{"formula": "Mg2Cs2PSb", "sg": "P4mm, tetragonal", "xc": "PET-MAD-S 1.6 (machine-learned potential)", "bulk elastic modulus [GPa]": 21}
{"formula": "Zn2Hg3S5", "sg": "R3m, rhombohedral", "xc": "PET-MAD-S 1.6 (machine-learned potential)", "bulk elastic modulus [GPa]": 61}